Computed values

* SrPt2InSb [P21/m], (100) surface, 9.4 Å film: PBEsol E_surf 0.8 J/m2
* orthorhombic LuSeO3Cl(010) surface [Pnma], 10.2 Å thick: MACE-MPA-0 (machine-learned potential) E_surf 0.4 J/m2
* tetragonal Zr2RuZn(110) surface [P4/mmm], 9.2 Å thick: HSE06 (remark: doubtful: it includes the strain energy of another functional's geometry) E_surf 1.8 J/m2
* triclinic Ag7Cu2(100) surface [P-1], 19.2 Å thick: HISS (remark: doubtful: it includes the strain energy of another functional's geometry) E_surf 1.0 J/m2
* rhombohedral dichromium carbide (Cr2C) [R-3m], (11-20) surface plane, 4.1 Å thick: HSE06 (remark: doubtful: it includes the strain energy of another functional's geometry) E_surf 3.5 J/m2
* rhombohedral IrRh2In4(10-11) surface [R-3m], 7.7 Å thick: optB88-vdW (remark: doubtful: it includes the strain energy of another functional's geometry) E_surf 1.4 J/m2
* triclinic RbSb2Se4(110) surface [P-1], 10.6 Å thick: optPBE-vdW (remark: doubtful: it includes the strain energy of another functional's geometry) E_surf 0.3 J/m2
* Ti5S4 [I4/m], (110) surface, 19.7 Å film: PET-OMat-S (machine-learned potential) E_surf 0.6 J/m2
* tetragonal CoPtNi2Al2(110) surface [P4mm], 4.0 Å thick: r2SCAN (remark: doubtful) E_surf 1.8 J/m2
* Ca2Pb [Pnma], (100) surface, 7.4 Å film: r2SCAN (remark: doubtful: it includes the strain energy of another functional's geometry) E_surf 0.6 J/m2
* rhombohedral PtPdNi2(11-20) surface [R-3m], 8.0 Å thick: EAM (force field) E_surf 2.2 J/m2
* tetragonal Co3Pt2Al(101) surface [P4/mmm], 10.4 Å thick: r2SCAN E_surf 2.1 J/m2